Computed values

near-interfacial H_i defect in an a-La2O3/a-SiO2 stack, at a depth of 4.0 Å in amorphous La2O3 from interface 1, bonded to 1 La + 1 O for q = +1 and to 3 La for q = -1 by hybrid DFT (HSE06) (remark: one site in one model; a metastable level; the H stays a proton, with its electrons on the stack's own atoms; a charge may be bound only by the small cell; this method missed its lab check) -> +1/0 trap level above the valence band edge of amorphous La2O3 4.12 eV, trap depth below the conduction band of amorphous La2O3, +1/0 transition 0.60 eV, +1/0 trap level above the valence band edge of amorphous SiO2 6.25 eV, trap depth below the conduction band of amorphous SiO2, +1/0 transition 1.23 eV